DFT results

Task: estimate the spin-polarised G₀W₀@r2SCAN (with PBE+U's spin-orbit coupling added) result for FeMnK₂F₆ (Immm) (start: r²SCAN).
Answer: Eg (r²SCAN+G₀W₀+SOC) 4.33 eV, exchange splitting of the conduction band edge from G0W0 on top of r2SCAN including spin-orbit coupling 0.07 eV and energy of the lowest unoccupied d level above the conduction band minimum (G0W0 on r2SCAN, with SOC) 0.82 eV